Computed values

formula & system & functional & remark & result \\
\hline
near-interfacial V_O defect with one S atom added, a-SiO$_2$ on a-InGaZnO$_4$ & 0.7 Å into the a-InGaZnO$_4$ from interface 2 & HSE & one site in one model; a lower structure may be missing; not checked against measurements & dissociation energy for release of a free S atom, defect charge q = +2 in both initial and final states 1.98 eV; S binding energy with E$_F$ at the valence band edge of a-InGaZnO$_4$ (free-atom reference, positive = bound) 1.98 eV; energy released on binding a free S atom, with the Fermi level at mid-gap of amorphous InGaZnO$_4$ 1.98 eV; binding energy of S relative to a free S atom (positive if bound), Fermi level at the CBM of amorphous InGaZnO$_4$ 3.45 eV \\
an O vacancy with added S near the interface of amorphous Al2O3 on amorphous InGa3Zn2O8 & 0.3 Å into the amorphous InGa3Zn2O8 from interface 1 & HISS & one site in one model; includes a wider rearrangement of the stack; a lower structure may be missing; the passivant doesn't stay bonded at the defect; an unsure charge correction; its depth differs with its charge; not checked against measurements & S binding energy with E$_F$ at the valence band edge of a-InGa$_3$Zn$_2$O$_8$ (free-atom reference, positive = bound) 11.91 eV; energy released on binding a free S atom, with the Fermi level at mid-gap of amorphous InGa$_3$Zn$_2$O$_8$ 4.29 eV \\